Computed values

* free pair of neutral sodium and tantalum atoms, lowest state found, E(AB) − E(A) − E(B): scalar-relativistic CCSD(T) (remark: not checked against measurements; lacks spin-orbit coupling, which matters here) interaction energy (0.9 Å apart) 139.7 eV, interaction energy (1 Å apart) 92.24 eV, interaction energy (1.1 Å apart) 61.97 eV, interaction energy (1.2 Å apart) 41.59 eV, interaction energy (1.3 Å apart) 27.48 eV, interaction energy (1.4 Å apart) 18.33 eV
* indium zinc oxide (amorphous, 2 In per 1 Zn), O atom (bonded to 3 In and 1 Zn at 2.07 to 2.33 Å), quenched structure 2, no defects: LAK on r²SCAN geometries (remark: such values missed their lab check; a learned potential made the glass) quadrupole coupling C_Q of ¹⁷O -2.41 MHz
* ZrO2:Ce (Pca2₁, Ce on 18.8% of cation sites), zero stress, single Zr26Ce6O64 SQS, homogeneous polarization switching via Pbcm, O ions crossing the cation planes: r²SCAN+rVV10 volume per cation site (at the transition state) 34.51 Å³, computed band gap (at the transition state) 2.2 eV
* monoclinic indium gallium zinc oxide (No. 10), hydrogen–zinc complex (H_{i}–Zn_{Ga}), Ga and Zn ordered in rows, charge 0, Cs symmetry, local vibrational mode: the 2nd highest of 3, a bend or wag of H across its bond to O: DFT (r2SCAN) harmonic wavenumber 872 cm-1
* gas-phase reaction Y(nPr)Cl2 → YCl2 + nPr: ωB97M(2)//PBE0-D3(BJ) (remark: not checked against measurements) bond dissociation enthalpy at 298 K 276.1 kJ/mol
* H/Si(111) (H-capped everywhere but the reacting site), band of the Si-Si stretch of SiH3 bonded to Si (mixed with the motion of the slab's own bonds; one mode per cell) at the reacting site after the step SiH4(g) → SiH3* + H* (at two neighbouring top atoms (bare Si and bare Si)), simulation cell of 1.2 nm²: DFT (PBEsol) (remark: not checked against measurements; the product may have lower forms) infrared intensity (per cell, field normal to the surface) 0.2 km/mol
* single-layer GaTe with a GaSe-type structure stacked on polar single-layer α-In2Se3, 1×1 on 1×1 cells, the polar layer strained to fit, the polar layer's dipole towards GaSe-type GaTe, which lies on its fourfold side: r²SCAN+rVV10 (remark: not checked against measurements) interlayer binding energy 15.09 meV/Å², interlayer spacing between the facing atomic planes 3.280 Å, electrostatic potential step (vacuum above minus below) 1.417 V, electron transfer from the polar layer to GaSe-type GaTe -1.98 ×10¹² cm⁻²
* amorphous HfO2 with 6.7 OH per nm², reaction O-H* + Hf(NMe2)4 → O-Hf(NMe2)3* + HNMe2 (Hf(NMe2)4 = tetrakis(dimethylamido)hafnium) at a full inhibitor layer of hexamethyldisilazane (bound by SiMe3(NHSiMe3) + H* → SiC3H9* + SiC3H11N; 2.5 per nm²), 1.19 nm² cell, gas at 10 Pa: transition-state theory on HSE06-D3(BJ)//r²SCAN+rVV10 (remark: not checked against measurements; a surface atom is drawn up, over an unknown barrier; one patch of a glass that a learned potential made; the top may be a constrained point on the way into the layer; with estimated vibrations) log10 of the net rate per site in s⁻¹, ignoring competing reactions (150 °C) -13.6, log10 of the net rate per site in s⁻¹, ignoring competing reactions (250 °C) -12.1, log10 of the net rate per site in s⁻¹, ignoring competing reactions (350 °C) -11.0